## amorphous In-Ga oxide (In:Ga = 3:1), O atom (neighbours Ga at 1.91 Å (which has 4 O), In at 2.25 Å (5 O), In at 2.26 Å (5 O), In at 2.53 Å (6 O); 3.18 Å from the defect) at an O vacancy (charge +2; the missing O was bonded to 2 In and 2 Ga; nearest metals Ga at 2.3 Å, In at 2.3 Å, Ga at 2.4 Å, In at 2.6 Å and Ga at 3.4 Å)
r²SCAN results
remark: not checked against measurements; a learned potential made the glass; includes a lasting rearrangement of the glass; without the cell's charged background, about 0.2 eV higher per unit of positive charge; with the core hole its sign may differ
initial-state O 1s binding-energy shift (relative to its element's mean in the defect-free film): 1.04 eV
initial-state O 1s binding-energy shift (relative to the same atom without the defect): 0.98 eV

## gaseous MoCl5(thf), name: pentachloro(tetrahydrofuran)molybdenum
ωB97X-D3(BJ) results
highest Hirshfeld spin population on one Cl atom: 0.07
Hirshfeld spin population on the tetrahydrofuran ligand: 0.02

## a-Al₂O₃-coated a-In₃GaZn₂O₈, Al atom (bonded to 1 F at 1.73 Å and 3 O at 1.77 to 1.80 Å; bonded to the added F; 1.3 Å into the amorphous Al2O3 from the interface) at an O vacancy with added H and F (charge +2; 1.5 Å into the amorphous Al2O3 from the interface) in a stack
HSE06 ΔSCF results
remark: atoms' shifts narrowly missed their lab check; one small model of the interface; includes a wider rearrangement of the stack; the frozen core made Al's shifts 12% off in test molecules
core-level Al 2p binding-energy shift (relative to the mean line inside the amorphous Al2O3 without the defect): 1.29 eV

## the Σ17 (223) twin boundary in B20 CoSi
LDA + Landauer transport results
remark: the same calculation in r2SCAN missed its lab check on pure metals' clean boundaries; a lower structure may exist; sensitive to the cell, as the crystal has few channels; its magnetic state is unsure
specific resistance: 17.5 fΩ m²
mean electron reflection probability: 58.3 %
Landauer conductance per area: 0.03330 ×10¹⁵ S/m²

## zircon (O₄SiZr), N-N pair (N_O–N_O), charge -1, spin 1/2, about C1 symmetry, nucleus: Zr with 2 N at 2.04 to 2.26 Å and 6 O at 2.17 to 2.38 Å, 2.26 Å from the atom with the most spin
r2SCAN on HSE06 geometries results
remark: this charge is never the stable one
quadrupole coupling eQVzz/h of ⁹¹Zr: -42.3 MHz
net spin on the atom (in its Voronoi cell): -0.023 electrons

## (111) surface of TiN with a full NH overlayer where the next nitrogen layer would lie, C atom (bonded to 3 F and C; C-F 1.35 to 1.36 Å, C-C 1.49 Å) of intact adsorbed hexafluoroacetylacetone (enol), coverage 1.08 per nm²
r2SCAN+rVV10 results
remark: an idealized termination; a bond of the surface opens
height above the adsorbate-free surface's top heavy atom: 3.4 Å

## gas-phase dissociative electron attachment e⁻ + Ru(acac)2(cod) → Ru(acac)(cod) + acac⁻, acac: acetylacetonato, cod: 1,5-cyclooctadiene
B2GP-PLYP-D3(BJ)//ωB97X-D3(BJ) results
remark: not checked against measurements
thermochemical threshold energy at 0 K: 0.21 eV

## gaseous ScCl2(OMe), name: dichloro(methoxo)scandium
binary-encounter-Bethe (BEB) theory on G0W0 levels//ωB97X-D3(BJ) results
remark: not checked against measurements
total electron-impact ionization cross section at 100 eV: 14.7 Å²
total electron-impact ionization cross section at 200 eV: 11.7 Å²
total electron-impact ionization cross section at 500 eV: 6.86 Å²
total electron-impact ionization cross section at 1000 eV: 4.16 Å²